At the r²SCAN ΔSCF on r²SCAN+rVV10 geometries level, a surface Ga atom (bonded to 3 O, and to F of the adsorbate; 1.1 Å below the adsorbate-free surface's top heavy atom) beside intact adsorbed MoF6 on bare amorphous InGaZnO4 (coverage 0.86 per nm²) (remark: its lab check passed, but had no case like this; one small patch, and a learned potential made the glass; partly dissociated, with a bond stretched by over 18%; a bond of the surface opens) shows a Ga 2p3/2 chemical shift referenced to the substrate's own Ga 2p3/2 line of 1.03 eV, an initial-state term of ΔE$_B$(Ga 2p3/2) relative to the substrate line of 0.46 eV and a final-state contribution to the Ga 2p3/2 core-level shift relative to the substrate peak of 0.57 eV.
At the PBEsol ΔSCF on r²SCAN+rVV10 geometries level, a surface Ga atom (bonded to 3 N, and to Cl of the adsorbate; 0.1 Å above the adsorbate-free surface's top heavy atom) beside reacted BCl3 (split into BCl2 (on N) and Cl (on Ga)) on bare (10-10) face of GaN (coverage = 1.01/nm2) (remark: its lab check passed, but had no case like this; other products may be lower) shows a Ga 2p3/2 chemical shift referenced to the substrate's own Ga 2p3/2 line of -0.03 eV.